Computed values

Compound; System; Method; Remark; Fermi contact term a for ¹⁰⁷Ag [MHz]; b(¹⁰⁷Ag) (A∥ = a + 2b) [MHz]
wurtzite ZnO; silver-vacancy pair (Ag_Zn–V_O), charge +2, spin 1/2, about Cs symmetry, nucleus: Ag with 3 O at 2.04 to 2.13 Å, part of the defect and with the most spin; PBEsol on HSE06 geometries; "transition-metal guests' couplings missed their lab check; the orbital term is left out, and may be large"; 5.58; 20.2